Calculated properties

| Crystal | System | Theory | Remark | Shortest Sn-Te distance (Sn with 5 neighbors) [Å] | Longest Sn-Te distance (Sn with 5 neighbors) [Å] |
|---|---|---|---|---|---|
| monolayer of SnTe isostructural with SnS | -2% in-plane biaxial strain, relaxed starting from a polar phase | r²SCAN+rVV10 | not checked against measurements | 2.90 | 3.24 |